1. Si3GeO8 [C2]: optB88-vdW atomic volume 13.0 Å³ per atom
2. Co1 Cu2 Ni1 [Imm2, #44], uniaxial strain ε = -1.5% along [001]: GGA-PBEsol atomic volume 10.9 Å³ per atom